Computed values

At the PBE level, Br3 Cl3 Cs3 Lu1 [R3m, No. 160] (at a pressure of 1.5 GPa) shows a volume of 40.2 A^3/atom.